Computed values

## the reaction TaH3(cyclo[CCHCHCHCH])(Cp)* → TaH3(Cp)* + cyclo[CCHCHCHCH]* on N-terminated ε-TaN(10-11)
harmonic transition-state theory on RPBE//rev-vdW-DF2 results
remark: an adsorbate's ring lies on the surface, and has nearly left its metal; the saddle has no imaginary mode on a rigid slab; the barrier may be too low, as DFT didn't follow the whole path
200 °C forward rate constant, log10(k/s⁻¹): 5.4
300 °C forward rate constant, log10(k/s⁻¹): 6.9
400 °C forward rate constant, log10(k/s⁻¹): 8.0